First-principles data

Er211 (No. 71) by r²SCAN -> E_f -2.9 eV/atom
Ba3AsClBr2 (P4/mmm), on the lattice of Sr3AsClBr2 by r²SCAN -> stiffness matrix element C33 138.3 GPa, stiffness matrix element C44 6.19 GPa, Poisson's ratio νH in the Hill approximation 0.347
PdErAs (No. 216), at the lattice parameters of ErPdSb by MS-B86bl -> density of states within about 0.2 eV of the Fermi energy 2.621 states/eV per atom, Fermi-surface average of vF 0.445 10⁵ m/s, degree of spin polarisation around EF -94.35 %, largest atomic spin magnetic moment 2.745 μB
SnTaBa2O6 (No. 123) by SOGGA (remark: doubtful: it includes the strain energy of another functional's geometry) -> E_f -2.6 eV/atom
Ge3Si4C3 (Cm), +1% biaxial strain in the (100) plane by GFN1-xTB (tight binding) -> volume per atom 16 Å³/atom
CoTlF3 (No. 123) by r²SCAN -> E_f -2.1 eV/atom
Ni5Ir4Ru (No. 156) by LDA -> density of states within about 0.2 eV of the Fermi energy 1.569 states/eV per atom, degree of spin polarisation around EF -26.03 %, largest atomic spin magnetic moment 0.620 μB
ordered Al0.875In0.125P (No. 164) by MS-PBEl -> spectral reflectance at 589 nm 48.66 %, real refractive index (589 nm) 5.115, optical constant k at λ = 589 nm 1.567, real refractive index (193 nm) 1.206, optical constant k at λ = 193 nm 3.108